First-principles data

DFT-r2SCAN gives HfTa<sub>5</sub>C<sub>3</sub> [P31m] a density of 14.59 g/cm³, an energy above competing phases of 22 meV/atom, a cohesive energy of 8.36 eV/atom and a states at Fermi level of 0.33 per eV per atom.
DFT-r2SCAN predicts that Ti<sub>3</sub>BeB<sub>5</sub> [Amm2] has a bulk modulus of 234 GPa.
DFT-r2SCAN gives Sc<sub>6</sub>O<sub>5</sub>N [P-3m1] a computed band gap of 0.00 eV.
Boltzmann equation in PET-MAD, on a structure that the potential relaxed and DFT didn't gives OsZnGe [I4mm] (temperature: 300) a share of the lattice thermal conductivity that is tunnelling between modes at 300 K by the Boltzmann equation in a learned potential of 1.23 %, a share of the heat-carrying phonons' scattering that is by four-phonon collisions at 300 K by the Boltzmann equation in a learned potential of 7.7 %, a free path beyond which half of the heat is carried at 300 K by the Boltzmann equation in a learned potential of 12.2 nm, a lattice thermal conductivity along a at 300 K by the Boltzmann equation in a learned potential of 7.40 W/(m K), a lattice thermal conductivity along b at 300 K by the Boltzmann equation in a learned potential of 7.40 W/(m K) and a lattice thermal conductivity along c at 300 K by the Boltzmann equation in a learned potential of 7.52 W/(m K).
DD-r2SCANH with spin-orbit coupling gives PdO<sub>2</sub> [P-3m1] a computed band gap of 2.21 eV.
DFT-r2SCAN predicts that Au<sub>3</sub>Si<sub>4</sub>P<sub>4</sub>H [Cmc2<sub>1</sub>] has a volume of 20.4 Å³ per atom.
DFT-r2SCAN predicts that BaCaZnTe<sub>3</sub> [Pnma] has a volume of 33.9 Å³ per atom.
DFT-HSE06 predicts that TiGe<sub>7</sub>O<sub>16</sub> [P2/m] has a lattice thermal conductivity in its best direction at 300 K by the Boltzmann equation in HSE06 of 40.81 W/(m K).
r2SCAN+U gives NiCoO<sub>3</sub> [P-1] a shear modulus of 109 GPa and a Young's modulus of 278 GPa.
DFT-HSE06 predicts that double perovskite Sr2AlTaO6 [Fm-3m] has a formation energy of -3.17 eV per atom.
DFT-HSE06 gives α-LiGaGeO<sub>4</sub> a computed band gap of 5.18 eV.
DFT-r2SCAN predicts that Ti<sub>7</sub>MnFe<sub>16</sub>Si<sub>8</sub> (110) [I4mm] has a surface energy of 2.49 J/m².